Computed values

We ran EAM (force field) on TiTaMo4(010) surface (Cmmm) (9.5 Å film) and found that its γ_surf is 2.46 J m⁻².
We ran HSE on the (001) surface of Sr2Ga3 (Cmcm) (4.3 Å film) (remark: doubtful: it includes the strain energy of another functional's geometry) and found that its γ_surf is 0.72 J m⁻².
We ran HSE on TiIrCuAl(110) surface (F-43m) (6.4 Å film) (remark: doubtful: it includes the strain energy of another functional's geometry) and found that its γ_surf is 1.93 J m⁻².
We ran GGA-PBEsol on ScCoPtGa(110) surface (F-43m) (8.7 Å film) and found that its γ_surf is 1.53 J m⁻².
When HfRuFeGa(110) surface (F-43m) (4.3 Å film) is calculated with HISS (remark: doubtful: it includes the strain energy of another functional's geometry), the γ_surf is 1.40 J m⁻².
We ran MACE-MPA-0 (machine-learned potential) on PtNiSb4(110) surface (P2/m) (12.6 Å film) and found that its γ_surf is 0.60 J m⁻².
We ran r²SCAN on the (100) surface of Hf2Al (I4/mcm) (6.8 Å film) and found that its γ_surf is 2.16 J m⁻².
When the (001) surface of TlAt (Fm-3m) (10.5 Å film) is calculated with r²SCAN+rVV10+SOC, the γ_surf is 0.19 J m⁻².
When MgZn2Se3(100) surface (I-4m2) (8.1 Å film) is calculated with PBEsol+D3 (remark: doubtful: it includes the strain energy of another functional's geometry), the γ_surf is 0.65 J m⁻².
When Ta4Nb(001) surface (I4/m) (9.8 Å film) is calculated with HISS (remark: doubtful: it includes the strain energy of another functional's geometry), the γ_surf is 2.66 J m⁻².
When Au3AgSn3(10-11) surface (R-3) (12.9 Å film) is calculated with PET-MAD-S 1.6 (machine-learned potential), the γ_surf is 0.55 J m⁻².
When ZrCrGe(10-10) surface (P-62m) (5.8 Å film) is calculated with PET-OMat-S (machine-learned potential), the γ_surf is 2.03 J m⁻².
We ran SevenNet-l3i5 (machine-learned potential) on the (010) surface of Ca2AuGa (Amm2) (8.2 Å film) and found that its γ_surf is 0.52 J m⁻².
We ran PBEsol+D3(BJ) on the (010) surface of ZnTe (Pmmn) (13.2 Å film) (remark: doubtful: it includes the strain energy of another functional's geometry) and found that its γ_surf is 0.37 J m⁻². When ZnTe (F-43m) is measured, the surface energy is 0.56 J/m² ((110) face, fracture energy, fracture experiments).
When the (11-20) surface of Co3Cu4 (R3m) (6.2 Å film) is calculated with MEAM (force field), the γ_surf is 1.68 J m⁻².
We ran HISS on Fe4CoSi(110) surface (P4/mmm) (7.9 Å film) (remark: doubtful: it includes the strain energy of another functional's geometry) and found that its γ_surf is 1.70 J m⁻².
When the (001) surface of Hf2N (Pnnm) (8.0 Å film) is calculated with LDA+SOC (remark: doubtful: it includes the strain energy of another functional's geometry), the γ_surf is 2.73 J m⁻².
When the (110) surface of YAlO3 (Pmc21) (11.8 Å film) is calculated with HSE, the γ_surf is 1.46 J m⁻².
When Ag2Cu7(110) surface (I4/mmm) (3.9 Å film) is calculated with SevenNet-0 (machine-learned potential), the γ_surf is 1.28 J m⁻².
We ran HISS on the (111) surface of vacancy-ordered double perovskite K2TiCl6 (Fm-3m) (5.6 Å film) (remark: doubtful: it includes the strain energy of another functional's geometry) and found that its γ_surf is 0.06 J m⁻².
When americium trichloride(0001) surface (P63/m) (8.2 Å film) is calculated with HSE (remark: doubtful: it includes the strain energy of another functional's geometry), the γ_surf is 0.14 J m⁻².
When MgPt2Ni(100) surface (I4/mmm) (3.9 Å film) is calculated with SevenNet-l3i5 (machine-learned potential), the γ_surf is 1.60 J m⁻².
We ran r²SCAN+SOC on Ir3Rh2(110) surface (I4/mmm) (5.7 Å film) (remark: doubtful: it includes the strain energy of another functional's geometry) and found that its γ_surf is 2.93 J m⁻².
When GaAlAsSb(010) surface (Pmc21) (14.4 Å film) is calculated with GGA-PBEsol, the γ_surf is 0.50 J m⁻².